[detailed balance with unit sticking on rev-vdW-DF2] HCl adsorbed on Si-terminated tetragonal MoSi2(112) (remark: this method missed its lab check on binding energies): common logarithm of the desorption rate coefficient k_des in s⁻¹ at 200 °C = 11.5, common logarithm of the desorption rate coefficient k_des in s⁻¹ at 300 °C = 11.9, common logarithm of the desorption rate coefficient k_des in s⁻¹ at 400 °C = 12.1
[detailed balance with unit sticking on RPBE//rev-vdW-DF2] CH2NCCH adsorbed on Al/Co-terminated CoAl(110) (remark: the same calculation in rev-vdW-DF2 missed its lab check on binding energies): common logarithm of the desorption rate coefficient k_des in s⁻¹ at 200 °C = -4.3, common logarithm of the desorption rate coefficient k_des in s⁻¹ at 300 °C = -0.2, common logarithm of the desorption rate coefficient k_des in s⁻¹ at 400 °C = 2.6
[detailed balance with unit sticking on optB88-vdW//rev-vdW-DF2] CH3CH2CH2CH3 on W(110) (remark: the same calculation in rev-vdW-DF2 missed its lab check on binding energies): common logarithm of the desorption rate coefficient k_des in s⁻¹ at 200 °C = 10.1, common logarithm of the desorption rate coefficient k_des in s⁻¹ at 300 °C = 11.0, common logarithm of the desorption rate coefficient k_des in s⁻¹ at 400 °C = 11.7
[detailed balance with unit sticking on rev-vdW-DF2] SiH4* on Si-terminated C54-TiSi2(111) (remark: this method missed its lab check on binding energies; a pose with a barely broken bond is lower; some starts fell apart, so it may be short-lived): common logarithm of the desorption rate coefficient k_des in s⁻¹ at 200 °C = 11.7, common logarithm of the desorption rate coefficient k_des in s⁻¹ at 300 °C = 11.9, common logarithm of the desorption rate coefficient k_des in s⁻¹ at 400 °C = 12.0